a rearranged form of bare C54-TiSi2(001), after adsorbing 23.0 O per nm², 1.57 nm² cell by r²SCAN+rVV10 (remark: a rebuilt layer, which a real surface needn't reach) → E_vac − E_F 4.61 eV, ΔΦ relative to the unmodified surface 0.11 eV
dissociation of adsorbed CH3CH2I into adsorbed CH3CHI and H on F-precovered Mo(110) (10.7 F atoms per nm²), surface cell area 1.12 nm² by optB88-vdW//rev-vdW-DF2 (remark: the same calculation in rev-vdW-DF2 missed its lab check on clean surfaces' barriers; the layer has a lower arrangement that the search missed; the layer rearranges into a higher form than its reference, and a lower one may exist) → activation energy from the adsorbed reactant 1.28 eV
surface-bound Ni(CO) on aluminum-terminated NiAl(100) by rev-vdW-DF2 → closest Ni(ads)–Al(surf) contact 2.33 Å, d_min(Ni_ads-Ni_surf) 2.57 Å, intra-adsorbate Ni–C bond length 1.75 Å, intra-adsorbate C–O bond length 1.16 Å
wurtzite AlN (space group P63mc), Hf on Al's site next to Y on Al's site, in its lowest form at each charge by r²SCAN (remark: not checked against measurements) → relaxation volume (charge state +1, electron reservoir at the VBM) 20.4 Å3, relaxation volume (charge state +1, electron reservoir at the CBM) 27.2 Å3, slope of defect formation energy vs. (001) biaxial tensile strain, charge state +1, Fermi level at VBM -412 meV/%, lowest slope of formation energy vs. tensile strain among defect orientations, uniaxial stress along [100], charge +1, Fermi level at the valence band maximum -148 meV/%, max. dE_f/dε over orientations (uniaxial stress ∥ [100], tensile ε > 0, q = +1, E_F = E_VBM) -147 meV/%
gaseous CrO(NH2)(OH)Cl2 by ωB97X-D3(BJ) (remark: spin-contaminated; hybrids probably favor this open-shell state too much) → μ 4.38 D
RhSi (space group Pnma, orthorhombic), solute Ag atoms, rich limits from the elemental reference phases or the onset of spontaneous vacancy formation, neglecting secondary compound phases by RPBE on r²SCAN geometries (remark: the same calculation in r2SCAN missed its lab check; this route is in doubt) → activation energy for Rh-vacancy-mediated diffusion at equilibrium under Rh-rich conditions, referenced to the most stable site 5.74 eV, Q (V_Rh mechanism, equilibrium, Si-rich, from the most stable site) 3.63 eV
Y2Si2O7 in non-crystalline form, one Kr atom by transition-state theory on r²SCAN+rVV10 (remark: not checked against measurements; a learned potential made the glass; uncertain by an order of magnitude or more; a real film may be far more permeable; in some cells a lower path may be missing, or counted from a lower form of the glass) → log10 permeability in mol/(m s Pa) at 25 °C (dilute-gas limit, median of 5 cells) -91.0, log10 permeability in mol/(m s Pa) at 200 °C (dilute-gas limit, median of 5 cells) -62.7, log10 permeability in mol/(m s Pa) at 400 °C (dilute-gas limit, median of 5 cells) -48.4, log10 permeability in mol/(m s Pa) at 900 °C (dilute-gas limit, median of 5 cells) -33.8
the aqueous cleavage of the Si-O bond of Si(NH2)3-OSiH3 (a cluster model of silicon oxynitride) by H2F3⁻, 3 further explicit waters, etchant at 1 mol/L, associative path by LC-ωPBE-D3(BJ)/SMD//B3LYP-D4 (remark: this method missed its lab check; the change with temperature is unreliable; probably overstates the barrier, as another protonated group would leave first) → log10 of the pseudo-first-order Eyring rate constant per bond in s⁻¹ at 80 °C and 1 mol/L etchant -0.4
amorphous InGaZnO4 with 6.9 OH per nm², band of the bend of OH bonded to Al and In (the lower in wavenumber of 2 such; one mode per cell) at the reacting site after the step O-AlCl2* + H2O → O-AlCl(OH)* + HCl (earlier: AlCl3 monomer binds at O-H and loses Cl as HCl), 1.2 nm² cell by GGA-PBEsol (remark: such values missed their lab check in r2SCAN+rVV10; one small patch, and a learned potential made the glass; the product may have lower forms) → band position (harmonic approximation) 925 cm⁻¹
GeS2 in non-crystalline form, reaction S-S + H2 → S-H + H-S of one molecule with one S-S bond, at one 2.06 Å bond picked for a low transition state, for a low product and as typical, with the attacked S bonded to 1 S and 1 Ge, and the leaving S to 1 S and 1 Ge at an angle of 101° to the bond by r²SCAN+rVV10 (remark: not checked against measurements; a learned potential made the glass) → energy of the unreacted molecule adjacent to the bond vs. the isolated molecule and guest-free glass -0.11 eV
bare tetragonal W2N(001), of the β-Mo2N type, etch step *W + *NH2 + HF(g) → *W-F + NH3(g) (HF turning NH2 into NH3; once the site has reacted with 2 HF), 1.46 nm² surface cell by transition-state theory on r²SCAN+rVV10 (remark: not checked against measurements; the products lie above the transition state; the surface is metastable, as it has a lower form) → log10 r (r in s⁻¹ per free site) from the gas phase at 1 Torr, 250 °C 4.7, log10 r (r in s⁻¹ per free site) from the gas phase at 1 Torr, 600 °C 4.0, log10(k/s⁻¹) from the adsorbed state at 25 °C 1.6, log10(k/s⁻¹) from the adsorbed state at 250 °C 6.7, log10(k/s⁻¹) from the adsorbed state at 600 °C 9.4
Lu2Ni2In (space group Cmmm, orthorhombic), (011) surface on top, current in-plane and orthogonal to [100], single-crystal, purely diffuse surfaces, a the shorter of the a and b axes by r²SCAN + a Boltzmann size-effect model (remark: not checked against measurements; its bulk resistivity comes from a calculation that missed its lab check) → ρ_film (5 nm, 295 K) 56.6 μΩ·cm, ρ_film (10 nm, 295 K) 45.1 μΩ·cm, ρ_film (20 nm, 295 K) 38.9 μΩ·cm
elementary step Rh(acac)(CO)2* → Rh(acac)(CO)* + CO* on the rhodium (211) surface predosed with 5.6 Al per nm², 1.78 nm² cell, acac: acetylacetonate by rev-vdW-DF2 → r(Rh···C) of the scissile bond in the transition structure 2.36 Å, absolute value of the transition-state imaginary frequency, frozen slab 62 cm⁻¹, net atomic Bader charges summed over the adsorbate in the transition state -2.29 e, change in forward activation energy on including zero-point energy -0.04 eV
gas-phase dissociative electron attachment e⁻ + BH(tBu)2 → B(tBu)2 + H⁻ by PBE0-D3(BJ)//ωB97X-D3(BJ) (remark: not checked against measurements) → thermodynamic threshold energy at 0 K 3.61 eV
amorphous In-Zn-O with In:Zn = 2:1, O atom (bonded to 2 In and 2 Zn; 3.62 Å from the defect) at interstitial H (charge +1; as a hydroxyl; nearest metals In at 2.6 Å, In at 2.6 Å, In at 2.7 Å, Zn at 2.8 Å and Zn at 2.9 Å) by r²SCAN (remark: not checked against measurements; a learned potential made the glass; without the cell's charged background, about 0.2 eV higher per unit of positive charge; with the core hole its sign may differ) → O 1s XPS binding energy shift (initial-state approximation) referenced to the mean of all O sites in the defect-free film 0.10 eV, change in the atom's initial-state O 1s binding energy on introducing the defect -0.02 eV
HfZrO4 (space group P-1), Pt on Zr's site, an ordered alloy, with the pure elements as reservoirs by rev-vdW-DF2 with HSE06 band edges (remark: not checked against measurements) → defect formation energy at mid-gap 10.13 eV, energetically most favorable charge state, Fermi level halfway between VBM and CBM 0.00 e
amorphous In-Zn-O with In:Zn = 1:2, O atom (bonded to 2 In and 2 Zn; 3.74 Å from the defect) at an O vacancy holding two H (charge +2; as one H on metal and a hydroxyl; the missing O was bonded to 1 In and 3 Zn; nearest metals Zn at 1.9 Å, Zn at 2.0 Å, In at 2.2 Å, Zn at 2.2 Å and Zn at 2.8 Å) by r²SCAN (remark: such values missed their lab check; a learned potential made the glass) → ¹⁷O quadrupole coupling constant (C_Q) -2.01 MHz, EFG tensor asymmetry 0.72
monoclinic ZrO2 (space group P21/c), C on O's site next to C on O's site, charge +1, spin 1/2, on the O site with 3 Zr at a mean 2.09 Å and the O site with 3 Zr at a mean 2.09 Å, about C1 symmetry, nucleus: C with 1 C at 1.29 Å and 3 Zr at 2.33 to 2.67 Å, part of the defect and with the most spin by r²SCAN on HSE06 geometries → local spin population from Voronoi analysis 0.234 electrons
Pca2₁ HfO2 with 6.25% Gd on cation sites, compensated by vacancies on 1.56% of O sites, (001)-oriented film at 0% epitaxial strain, biaxial, one Hf30Gd2O63 special quasirandom structure, uniform switching in which polar layers become spacers and vice versa by r²SCAN+rVV10 → mean anion displacement relative to the cations 0.542 Å, effective charge per anion over the polarization reversal path -1.95 e
rock-salt MgO, Na(Mg), charge 0, spin 1/2, about Cs symmetry, nucleus: O with 6 Mg at 2.08 to 2.12 Å, 2.92 Å from the atom with the most spin by r²SCAN on HSE06 geometries (remark: HSE06, which gave the structure, may spread the hole too far; its structure isn't quite that of the measured centre; in a test radical the isotropic part was over 25% off the all-electron value) → a_iso(¹⁷O) -2.26 MHz, anisotropic ¹⁷O hyperfine coupling constant b (A∥ = a + 2b) -4.20 MHz
CoCp2 adsorbed on hydroxylated wurtzite ZnO(0001), with 5.6 bridging OH per nm², not dissociated, surface concentration 0.92E14 cm-2 by ωB97M-V//r²SCAN+rVV10 (remark: not checked against measurements; the slab has an unscreened polarization field; at best metastable, as a reacted form is lower in r2SCAN+rVV10) → binding energy to the surface (negative if bound) -0.78 eV
hexagonal La2O3 (space group P-3m1, trigonal), nearest-neighbor N(O)–N(O) pair, S = 1/2 center of charge +3 and roughly C_i (inversion) symmetry, on one O site coordinated by 4 La at 2.39 Å on average and another by 4 La at 2.39 Å on average by r²SCAN on HSE06 geometries → total spin population on the La atoms 0.09 electrons, total spin population on the N atoms 0.80 electrons, total spin population on the O atoms 0.11 electrons
4H-SiC (space group P6_3mc, hexagonal), nearest-neighbor Sc(Si)–V(C) pair, 4H polytype, charge -1, on the C site with 4 Si at 1.88 to 1.90 Å and the Si site with 4 C at 1.88 to 1.89 Å, atom: Sc with 4 C at 2.15 to 2.90 Å and 1 Si at 2.70 Å, part of the defect by r²SCAN (remark: the ground state's spin is unsure; the vacancy's electrons may be shared out unevenly) → QTAIM atomic charge of Sc in the ground state 1.61 e
oxygen vacancy (V_O) in the vicinity of the β-Ga2O3(-201)/amorphous Al2O3 interface, in the amorphous Al2O3, 0.7 Å away from interface 2 by HISS (remark: one site in one model; a lower structure may be missing; the same calculation in HSE06 missed its lab check) → ε(+2/0) − E_VBM(β-Ga2O3) 4.57 eV
amorphous In-Ga-O with In:Ga = 1:1, O atom (bonded to 2 In and 1 Ga; 2.52 Å from the defect) at an O vacancy holding one H (charge -1; as H on metal; the missing O was bonded to 3 In and 1 Ga; nearest metals Ga at 1.9 Å, In at 2.4 Å, In at 2.6 Å, In at 2.7 Å and In at 3.1 Å) by r²SCAN (remark: such values missed their lab check; a learned potential made the glass; it may ionize in a larger cell; metals trap two of the electrons, and in HSE06 such forms are almost never as stable as charge +1; includes a lasting rearrangement of the glass) → ¹⁷O quadrupole coupling constant (C_Q) 4.29 MHz, EFG tensor asymmetry 0.25
monoclinic HfO2, nearest-neighbor Al(Hf)–Cu(i) pair, charge +3, spin 1/2, about C1 symmetry, nucleus: Al with 6 O at 1.85 to 2.18 Å and 1 Cu at 2.53 Å, part of the defect, 2.96 Å from the atom with the most spin by HSE06 (remark: the isotropic part lacks core polarization) → aluminum-27 A-tensor principal value closest to zero 0.14 MHz, principal ²⁷Al hyperfine coupling of second-largest magnitude -1.39 MHz, largest-magnitude principal component of A(²⁷Al) -1.61 MHz
silver (100) surface, bare before adsorption, with 0.8 × 10¹⁴ F atoms/cm² adsorbed, 1.33 nm² surface cell by r²SCAN+rVV10 → average Bader charge, before surface modification, on surface Ag atoms that receive 1 added F -0.02 e, mean Bader charge of surface Ag bonded to 1 added F, after modification 0.14 e, mean d(Ag–Ag) of intact back bonds, pre-modification, surface Ag receiving 1 added F 2.870 Å, mean Ag–Ag back-bond length after modification, intact back bonds of surface Ag bonded to 1 added F 2.891 Å
GeSe in non-crystalline form, reaction Ge-Se + CH3OH → Ge-OCH3 + H-Se of one molecule with one Ge-Se bond, at one 2.41 Å bond picked for a low transition state and for a low product, with the attacked Ge bonded to 1 Se and 3 Ge, and the leaving Se to 2 Ge at an angle of 113° to the bond by r²SCAN+rVV10 (remark: a learned potential made the glass; the attacked bond doesn't fully break) → zero-point vibrational energy (ZPVE) correction to the saddle-point energy relative to the free molecule and the gas-free glass -0.12 eV, zero-point energy correction to the reaction energy (relative to the free gas and the empty glass) -0.08 eV
amorphous HfO2 layer between (001)-oriented TiN electrodes, added N atom (bonded to 3 Hf at 2.09 to 2.14 Å and 1 Ti at 2.11 Å; 2.2 Å into the amorphous HfO2 from the electrode's outer plane) at interstitial N (2.2 Å into the amorphous HfO2 from the electrode's outer plane) in a stack by LAK ΔSCF on r²SCAN geometries (remark: atoms' shifts narrowly missed their lab check; one small model of the interface; the stack has a lower, rebuilt form; includes a wider rearrangement of the stack) → N 1s CEBE (zero at E_F, scale calibrated to one measured line) 396.34 eV, N 1s core-level shift relative to the mean binding energy inside the defect-free electrode -0.72 eV
a-SiO2 (4.1 OH/nm²), band of the O-C stretch of CH3 bonded to O (the 2nd highest in wavenumber of 3 such; one mode per cell) at the reacting site before the step O-H* + O-Hf(OMe)3* → (O)2Hf(OMe)2* + MeOH (earlier: Hf(OMe)4 monomer binds at O-H and loses OMe as MeOH), cell area 1.5 nm² by rev-vdW-DF2 (remark: one small patch, and a learned potential made the glass) → average length of the bonds undergoing the stretching vibration 1.410 Å
wurtzite GaN (space group P6_3mc, hexagonal), nearest-neighbor Ca(Ga)–Ge(Ga) pair, defect charge of 0 by r²SCAN → Bader partial charge q on one nitrogen atom lying 1.3 Å from the defect center -1.67 e, Bader partial charge q on one nitrogen atom lying 2.0 Å from the defect center -1.61 e, 2-atom average of the N net atomic charge (Bader) at 2.8 Å from the defect center -1.67 e, Bader partial charge q on one gallium atom lying 2.8 Å from the defect center 1.61 e, 2-atom average of the N net atomic charge (Bader) at 3.1 Å from the defect center -1.61 e, Bader partial charge q on one gallium atom lying 3.5 Å from the defect center 1.61 e
h-BN, nearest-neighbor Be(B)–V(N) pair, at the measured lattice, charge 0, atom: N with 2 B at 1.40 to 1.42 Å and 1 Be at 1.56 Å, 1.6 Å from the defect by r²SCAN (remark: the vacancy's electrons may be shared out unevenly) → QTAIM atomic charge of N in the ground state -2.26 e, N Bader charge variation ΔQ with respect to the perfect lattice -0.04 e